DFT results

r2SCAN with the gap of HSE06, with independent particles gives Be12Mg3Li2SiN12 (space group P-31m, trigonal) a max. principal optical refractive index extrapolated to zero photon energy of 2.13 and an E_0 (Wemple-DiDomenico model) of 10.3 eV.
rev-vdW-DF2 gives BaMgO4 (space group P4/mmm, tetragonal) a magnetization M of 0.00 Bohr magnetons per atom.